{"compound": "W(110) with a (2×1) array of threefold-coordinated O adatoms at a coverage of 0.5 ML", "system": "MoF6 adsorbed, 1.13 nm² cell", "method": "r2SCAN+rVV10", "remark": "includes a rearrangement of the surface", "shortest distance from the molecule's F to the surface's W [Å]": 2.06, "elongation of the molecule's most stretched Mo-F bond on adsorption [%]": 16, "net Bader charge of the adsorbed molecule [e]": -1.34}
{"compound": "the reaction SiH2OC(CF3)(CHC(CF3)(O))* → hfac* + SiH2* on Ru(0001)", "system": "hfac: hexafluoroacetylacetonate", "method": "r2SCAN+rVV10//rev-vdW-DF2", "remark": "not checked against measurements", "reaction energy (each species adsorbed separately) [eV]": -0.12}
{"compound": "gas-phase reaction W(NEtMe)5 → WH(NEtMe)4 + MeN=CHMe", "method": "PBE0-D3(BJ)", "magnitude of the transition state's imaginary frequency [cm-1]": 328, "C-H distance in the transition state (breaking bond) [Å]": 1.838, "W-N distance in the transition state (breaking bond) [Å]": 2.322, "W-H distance in the transition state (forming bond) [Å]": 1.835}
{"compound": "non-crystalline Al2O3 with 7.2 surface OH groups per square nanometer", "system": "reaction [C2H3O2]* + AlMe3 → Me* + [C2H3O2]AlMe2* (AlMe3 = trimethylaluminium) at a full inhibitor layer of acetic acid (bound by AcOH + OH* → C2H3O2* + H2O; 5.4 per nm²), less one molecule per cell,, 1.11 nm² cell, gas at 10 Pa", "method": "transition-state theory on HSE06-D3(BJ)//r2SCAN+rVV10", "remark": "not checked against measurements; a chelated product may be lower; one patch of a glass that a learned potential made; other bonds change too; the product can fall back, so it assumes a further step that takes 1 s; the reference layer relaxed to a lower form; the slab has a lower form; with estimated vibrations", "log10 of the net rate per site in s⁻¹, ignoring competing reactions (150 °C)": -13.9, "log10 of the net rate per site in s⁻¹, ignoring competing reactions (250 °C)": -12.4, "log10 of the net rate per site in s⁻¹, ignoring competing reactions (350 °C)": -12.9}
{"compound": "ordered Hf0.5Zr0.5O2", "space_group": "Pc", "system": "Al interstitial migration, an ordered alloy, path: the lowest for long-range travel along one line, charge +3", "method": "GGA-PBEsol", "remark": "not checked against measurements", "migration barrier [eV]": 2.25}
{"compound": "a-InGaZnO (In:Ga:Zn = 4:2:3)", "system": "Ga atom (bonded to 4 O at 1.81 to 1.90 Å), defect-free, quenched sample 1", "method": "LAK on r2SCAN geometries", "remark": "such values missed their lab check; a learned potential made the glass; the sign means little, as η is near 1", "quadrupole coupling C_Q of ⁷¹Ga [MHz]": -8.4}
{"compound": "otherwise hydrogen-covered Si0.25Ge0.75(001)-(2×1) surface", "system": "reaction SiH2Cl2(g) → SiH2Cl* + Cl* (dissociative adsorption) at the two atoms of one dimer (bare Si and bare Si), 2.51 nm² cell", "method": "r2SCAN+rVV10", "remark": "this method missed its lab check on barriers; one random arrangement of the alloy", "activation barrier (from the adsorbed state) [eV]": 0.11, "transition-state energy (relative to the separated reactants) [eV]": -0.30, "reverse barrier [eV]": 2.06, "overall barrier (largest rise from any state to a later one) [eV]": 0.11}
{"compound": "α-SnO", "space_group": "P4/nmm", "system": "Nb on Sn's site, with the pure elements as reservoirs", "method": "HSE", "remark": "an unsure finite-size correction; a hybrid suits this metal reservoir poorly; not checked against measurements", "formation energy with Fermi level in mid gap [eV]": -0.20, "most stable charge with Fermi level in mid gap [e]": 2, "formation energy with Fermi level at valence band top (charge +2) [eV]": -0.55, "formation energy with Fermi level at valence band top (charge +1) [eV]": -0.35}
{"compound": "the fourth transition state in the aqueous cleavage of the Si-O bond of SiF3-OSi(OH)2F (a cluster model of SiO2) by OH⁻", "system": "3 further explicit waters, etchant at 1 mol/L, associative path; at this point: Si-O breaks and 3 H transfers", "method": "B3LYP-D4/C-PCM", "Si-O distance (bond to the leaving group) [Å]": 1.867, "magnitude of the imaginary frequency [cm-1]": 484}
{"compound": "pentatitanium trisilicide (Ti5Si3)", "space_group": "P6_3/mcm", "system": "Na interstitial (Na_i)", "method": "r²SCAN", "remark": "not checked against measurements", "solution energy (against bulk Na) [eV]": 3.71}
{"compound": "Co/Si-terminated CoSi2(110) with adsorbed HI", "method": "rev-vdW-DF2", "remark": "this method missed its lab check on binding energies; some starts fell apart, so it may be short-lived", "harmonic free energy of adsorption at 10 Pa (200 °C) [eV]": 0.52, "harmonic free energy of adsorption at 10 Pa (300 °C) [eV]": 0.73, "harmonic free energy of adsorption at 10 Pa (400 °C) [eV]": 0.94}
{"compound": "gas-phase dissociative electron attachment e⁻ + SiH2(OEt)2 → SiH(OEt)2⁻ + H", "method": "CCSD(T)//ωB97X-D3(BJ)", "remark": "not checked against measurements", "thermochemical threshold energy at 0 K [eV]": 2.72}
{"compound": "rutile (titanium dioxide)", "system": "Mg-for-Ti substitution (MgTi), charge -1, spin 1/2, about Cs symmetry, nucleus: O with 3 Ti at 1.93 to 1.99 Å, 2.72 Å from the atom with the most spin, mean of 2 alike", "method": "HSE", "remark": "this charge is never the stable one", "net p spin on the atom (in its PAW sphere) [electrons]": 0.027}
{"compound": "gas-phase reaction Ge(OiPr)4 → GeH(OiPr)3 + Me2CO", "method": "ωB97M(2)//PBE0-D3(BJ)", "remark": "not checked against measurements", "activation enthalpy at 298 K (one step) [kJ/mol]": 244.2}
{"compound": "the aqueous cleavage of the Si-N bond of SiH2(NH2)-NHSiH3 (a cluster model of hydrogen-rich nitride or polysilazane) by HF with H3O⁺", "system": "3 further explicit waters, etchant at 1 mol/L, its parts already together, associative path", "method": "r2SCAN-D4/SMD//B3LYP-D4", "remark": "this method missed its lab check; the change with temperature is unreliable; probably overstates the barrier, as another protonated group would leave first; ωB97M-V's Si-N barriers are far below those from measured etch rates", "log10 of the Eyring rate per bond in s⁻¹ (80 °C, 1 mol/L of preassociated etchant)": 9.8}
{"compound": "bare Au(111) substrate", "system": "ordered monolayer of the carboxylic acid C13H26O2 (R-COOH → RCOO* + ½ H2, R = dodecyl), 5.49 molecules per nm², 2 per cell", "method": "r2SCAN+rVV10 on rev-vdW-DF2 geometries", "remark": "not checked against measurements; without the herringbone reconstruction", "reaction energy per molecule (from the uncoated surface and the gas, negative if favourable) [eV]": -0.87, "work function of the uncoated surface [eV]": 5.28}
{"compound": "*AlH(CH3)2Cl + *Rh(CO)2 → *Al(CH3)2Cl + *RhH(CO)2 on the mixed Al/Rh-terminated RhAl(110) surface", "method": "harmonic transition-state theory on RPBE//rev-vdW-DF2", "remark": "a bond is so stretched that an adsorbate may be little more than its pieces; the saddle has no imaginary mode on a rigid slab; the barrier may be far too high, as the path may not begin at the reactant's lowest pose", "log10 of the forward rate constant in s⁻¹ (200 °C, per site at unit coverages)": 3.1, "log10 of the forward rate constant in s⁻¹ (300 °C, per site at unit coverages)": 4.8, "log10 of the forward rate constant in s⁻¹ (400 °C, per site at unit coverages)": 5.9}
{"compound": "H_i point defect near the interface of a-Al2O3 on a-In3GaZn2O8", "system": "0.5 Å into the amorphous Al2O3 from interface 2, bonded to 1 O at charge +1, bonded to 1 In + 1 Zn at charge -1", "method": "HSE", "remark": "one site in one model; one charge is only metastable; its depth differs with its charge; this method missed its lab check; includes rebonding", "mass-weighted displacement ΔQ between the charge states (+1/-1) [amu^½ Å]": 10.6}
{"compound": "a-InGaZnO (In:Ga:Zn = 5:1:3)", "system": "O atom (bonded to 2 In and 1 Ga; 3.67 Å from the defect) at interstitial H (charge +1; as a hydroxyl; nearest metals Zn at 2.4 Å, In at 2.5 Å, In at 2.8 Å, In at 3.0 Å and In at 3.1 Å)", "method": "LAK on r2SCAN geometries", "remark": "such values missed their lab check; a learned potential made the glass", "quadrupole coupling C_Q of ¹⁷O [MHz]": 4.97}
{"compound": "AlN(0001) surface with 3/4 of the topmost Al atoms terminated by NH2 and the remaining 1/4 by NH3", "system": "Hf atom (bonded to 4 Cl, and to 3 N of the surface) of intact adsorbed HfCl4, coverage 1.00 per nm²", "method": "HSE06 ΔSCF on r2SCAN+rVV10 geometries", "remark": "its lab check passed, but had no case like this; the slab has an unscreened polarization field; the slab's own field lowers the top's lines by roughly 0.55 eV against the substrate's; its calibration, in a metal, may not carry over; less sure for a transition metal in a compound", "core-level Hf 4f7/2 binding energy (from the vacuum level of the adsorbate-free surface, calibrated to one measured line) [eV]": 20.37}
{"compound": "H2 adsorbed on (111)-oriented, Al/Sc-terminated Al3Sc after prior adsorption of 13.8 N atoms per nm²", "system": "1.16 nm² cell", "method": "r2SCAN+rVV10//rev-vdW-DF2", "remark": "the same calculation in rev-vdW-DF2 missed its lab check on clean surfaces; the surface itself rearranges; the layer rearranges into a lower form than its reference; the layer is metastable", "adsorption energy (negative if bound) [eV]": -0.08}
{"compound": "polar orthorhombic (Pca21) HfO2 with Sr on 3.12% of the cation sites and compensating vacancies on 1.56% of the O sites", "system": "clamped to the polar phase's (111) plane at +1% biaxial strain, in its own lowest orientation, one quasi-random Hf31SrO63 cell", "method": "r²SCAN", "remark": "not checked against measurements", "shortest edge of the pseudocubic cell [Å]": 5.056, "middle edge of the pseudocubic cell [Å]": 5.099, "longest edge of the pseudocubic cell [Å]": 5.283}
{"compound": "antipolar orthorhombic (Pbca) Hf0.5Zr0.5O2 with Ge on 25% of the cation sites", "system": "stress-free, one quasi-random Hf12Zr12Ge8O64 cell", "method": "DFT-LDA", "remark": "not checked against measurements; the monoclinic phase is strongly distorted", "energy relative to the monoclinic phase [meV per formula unit]": 121.3}
{"compound": "gas-phase dissociative electron attachment e⁻ + Te(iPr)2 → Te(iPr)⁻ + iPr", "method": "PBE0-D3(BJ)//ωB97X-D3(BJ)", "remark": "not checked against measurements", "thermochemical threshold energy at 0 K [eV]": 0.28}